DFT results

HSE run on Sc12TiIn3 (P4/mmm), point defect O_i⁰, relative to the pure elements, supercell of 32 atoms (remark: doubtful: it includes the strain energy of another functional's geometry) finished: formation energy E_f = -6.34 eV
GGA-PBEsol run on FeCo14Ge (P4/mmm), point defect Vac_Co⁰ (site 2 of 5), relative to the pure elements, supercell of 32 atoms finished: formation energy E_f = 2.05 eV
GGA-PBEsol run on LaIrPdGa2 (P4/nmm), point defect Vac_Ga⁰ (5-fold site), relative to the pure elements, supercell of 30 atoms finished: formation energy E_f = 2.16 eV
r2SCAN+rVV10 run on MgHfPt2Sb2 (Fdd2), neutral Mg-on-Pt antisite, 24-atom cell, from the pure elements finished: formation energy E_f = 4.63 eV
SevenNet-0 (machine-learned potential) run on BaPd2GeAs (I4/mmm), point defect Vac_Pd⁰ (5-fold site), relative to the pure elements, supercell of 30 atoms finished: formation energy E_f = 1.23 eV
r2SCAN+D3(BJ) run on MgSc6Cu5 (Cmmm), neutral Sc vacancy (next to 6 Cu, 2 Mg and 6 Sc), 36-atom cell, from the pure elements finished: formation energy E_f = 0.81 eV
rVV10 run on ZrSnS3Se (Pmn21), neutral Zr interstitial, 24-atom cell, from the pure elements finished: formation energy E_f = -4.04 eV
LDA run on SrGa6 (P4/mmm), point defect B_i⁰, 28-atom cell, Ga-rich growth conditions (remark: doubtful: it includes the strain energy of another functional's geometry) finished: formation energy E_f = 3.07 eV
vdW-DF run on Ca2Rh3Ni (R-3m), point defect C_i⁰, relative to the pure elements, supercell of 24 atoms (remark: doubtful: it includes the strain energy of another functional's geometry) finished: formation energy E_f = 1.51 eV
HSE run on Al6P3As2Sb (Cm), point defect As_P⁰ (site 1 of 3), relative to the pure elements, supercell of 36 atoms (remark: doubtful: it includes the strain energy of another functional's geometry) finished: formation energy E_f = 0.14 eV
MACE-MPA-0 (machine-learned potential) run on HfZr4Ag (P4/mmm), point defect C_i⁰, relative to the pure elements, supercell of 24 atoms finished: formation energy E_f = -1.72 eV
PET-OMat-S+D3(BJ) (machine-learned potential) run on ZrSnPt2S8 (P-3m1), neutral S vacancy (site 4 of 4), 36-atom cell, from the pure elements finished: formation energy E_f = 2.10 eV
r²SCAN run on CdHg6Te7 (P1), neutral Hg vacancy (site 2 of 6), 28-atom cell, from the pure elements (remark: doubtful: it includes the strain energy of another functional's geometry) finished: formation energy E_f = 1.32 eV
r²SCAN run on Ti5Ta5W2 (C2/m), neutral Ta-on-Ti antisite (next to 6 Ta, 4 Ti and 4 W), 36-atom cell, from the pure elements finished: formation energy E_f = -0.13 eV
GGA-PBEsol run on MgCd3Sn2O8 (Pm), neutral O interstitial, 56-atom cell, from the pure elements finished: formation energy E_f = 1.40 eV
GGA-PBEsol run on Sc3HfSn2C2 (P3m1), neutral Sc vacancy (site 3 of 3), 32-atom cell, from the pure elements (remark: doubtful) finished: formation energy E_f = 5.22 eV
r²SCAN run on Ca2CrPO7 (Cm), neutral F interstitial, 33-atom cell, from the pure elements finished: formation energy E_f = -2.24 eV
PET-OMat-S (machine-learned potential) run on TiCrIr6 (P-6m2), neutral C interstitial, 24-atom cell, from the pure elements finished: formation energy E_f = 1.96 eV
mBEEF run on Mg3Zn4S7 (Cm), neutral Zn vacancy (site 3 of 4), 42-atom cell, from the pure elements (remark: doubtful: it includes the strain energy of another functional's geometry) finished: formation energy E_f = 4.83 eV
GGA-PBEsol run on Ga2B3P5 (Imm2), point defect Vac_P⁰ (next to 3 B), relative to the pure elements, supercell of 30 atoms finished: formation energy E_f = 2.77 eV
GGA-PBEsol run on Na2PdH4 (I4/mmm), neutral Na vacancy, 28-atom cell, from the pure elements finished: formation energy E_f = 3.74 eV
r2SCAN+rVV10 run on SrH2S2 (P-3m1), point defect Vac_H⁰, relative to the pure elements, supercell of 45 atoms finished: formation energy E_f = 1.70 eV
MS1 run on La10In3Sb3 (P-62m), point defect In_i⁰, relative to the pure elements, supercell of 32 atoms (remark: doubtful: it includes the strain energy of another functional's geometry) finished: formation energy E_f = -1.15 eV
SevenNet-l3i5 (machine-learned potential) run on TiCo4Cu (F-43m), neutral Cu vacancy, 24-atom cell, from the pure elements finished: formation energy E_f = 1.45 eV
r²SCAN run on Ca2TaIr4Si3 (P-4m2), point defect Vac_Si⁰ (4-fold site), relative to the pure elements, supercell of 30 atoms finished: formation energy E_f = 2.78 eV
r²SCAN run on Ti2CF2 (P-3m1), point defect Vac_C⁰, relative to the pure elements, supercell of 35 atoms (remark: doubtful: it includes the strain energy of another functional's geometry) finished: formation energy E_f = 3.39 eV
MACE-MPA-0 (machine-learned potential) run on Ba2GaNbO6 (P4/mmm), point defect Vac_Nb⁰, relative to the pure elements, supercell of 40 atoms finished: formation energy E_f = 13.53 eV
HSE run on TiNb2WAl12 (Cmm2), neutral Nb vacancy (site 1 of 2), 48-atom cell, from the pure elements (remark: doubtful: it includes the strain energy of another functional's geometry) finished: formation energy E_f = 2.97 eV
r2SCAN+D4 run on Ga3AlP3Sb (Amm2), point defect Ga_Al⁰, relative to the pure elements, supercell of 32 atoms finished: formation energy E_f = 0.18 eV
r²SCAN run on TiPtPd (Pnma), point defect Vac_Pt⁰, relative to the pure elements, supercell of 24 atoms finished: formation energy E_f = 2.71 eV
r2SCAN+rVV10 run on CaPbTi2O6 (P4mm), neutral Pb-on-Ca antisite, 40-atom cell, from the pure elements finished: formation energy E_f = 4.21 eV
TM run on VNbCSn (P-6m2), neutral V vacancy, 32-atom cell, from the pure elements (remark: doubtful: it includes the strain energy of another functional's geometry) finished: formation energy E_f = 2.74 eV